PBEsol predicts that IrCo3Nb4 in I4/mmm (-4.5% uniaxial strain along [110]) has a density of states within about 0.2 eV of the Fermi level of 0.945 states/eV per atom, an energy relative to the unstrained cell of 7.565 meV/atom and a uniaxial stress, positive in tension of -3.457 GPa. WC gives CoFe7 in Im-3m a density of states within about 0.2 eV of the Fermi level of 0.827 states/eV per atom, a spin polarisation near the Fermi level of 31.89 % and a largest spin moment on one atom of 2.456 μB. r²SCAN predicts that NiCuBa2Ge6 in Amm2 (at 4 GPa) has a density of states within about 0.2 eV of the Fermi level of 0.310 states/eV per atom. rVV10 predicts that WTaS2Se2 in P3m1 (+3% biaxial strain in the (0001) plane) has a density of states within about 0.2 eV of the Fermi level of 0.492 states/eV per atom, an energy relative to the unstrained cell of 24.56 meV/atom and a mean in-plane stress, positive in tension of 6.062 GPa.